Calculated properties

Compound & Space group & Case & Method & Remark & E_form of the lowest-energy stoichiometric antisite pair [eV] \\
\hline
YGeTe3 & R-3 & elements: metals & r²SCAN & - & 1.79 \\
Ag3NbSe4 & P-43m & elements: metals & r²SCAN & - & 2.85 \\
TbFeSi & P4/nmm & elements: metals & r²SCAN & - & 2.17 \\
inverse spinel NiAl2O4 & Imma & elements: metals & r²SCAN & - & -0.07 \\
CsBe4As3 & P4/mmm & elements: metals & r²SCAN+rVV10 & - & 3.48 \\
Fe2AlB2 & Pbam & - & r²SCAN & - & 2.11 \\
Nd3Cu3Sb4 & I-43d & elements: metals & r²SCAN+rVV10 & another defect is cheaper & 5.57 \\
InTaSe3 & Pnma & elements: metals & r²SCAN & - & 1.46 \\
InTe2Se & P21/m & - & r²SCAN+rVV10 & - & 0.88 \\
CuInZrSe2S & Pnma & - & r²SCAN+rVV10 & - & 1.69 \\
perovskite BaZrS3 & - & elements: metals & r²SCAN+rVV10 & - & 3.81 \\
BiRhO3 & Cmcm & elements: metals & HSE06 & - & 2.95 \\
Heusler Co2NbAl & Fm-3m & elements: metals & r²SCAN & - & 1.97 \\
NdFe2Si2 & I4/mmm & elements: metals & r²SCAN & - & 2.16 \\
CoPtP & Pnma & elements: metals & r²SCAN & - & 0.71 \\
Hg3As4O12I2 & C2/c & - & r²SCAN+rVV10 & - & 6.09 \\